First-principles data

hydroxylated m-HfO2(-111) with terminal and bridging OH coverages of 2.3 and 2.3 nm⁻², surface Hf atom (bonded to 6 O, and to O of the adsorbate; 1.8 Å below the adsorbate-free surface's top heavy atom; one of 3 alike) beside intact adsorbed Ti(OMe)4, at a coverage of 0.76/nm² by r2SCAN ΔSCF on r2SCAN+rVV10 geometries (remark: its lab check passed, but had no case like this; its calibration, in a metal, may not carry over; a bond of the surface opens; less sure for a transition metal in a compound) -> core-level Hf 4f7/2 binding energy (from the vacuum level of the adsorbate-free surface, calibrated to one measured line) 21.51 eV